## Si$_{0.5}$Ge$_{0.5}$(100)-(2×1):H surface with one H bonded to each dimer atom, recoil ejection of H from the surface, single trajectory, topmost H bonded to 1 surface Ge atom and given 3.324 eV of kinetic energy along the outward normal, 1.22 nm² supercell, T = 0 K
r2SCAN molecular dynamics results
peak pull-back force F$_{max}$(H): 2.62 eV/Å
H rise at F$_{max}$: 0.53 Å
outgoing angle θ$_{out}$ measured from the normal as the H gets clear of the surface: 26 °
lateral kinetic energy of the H atom as it clears the surface: 0.04 eV
substrate kinetic energy as the hydrogen atom escapes from the surface: 0.02 eV
largest slab-atom displacement at the moment the ejected H comes clear: 0.03 Å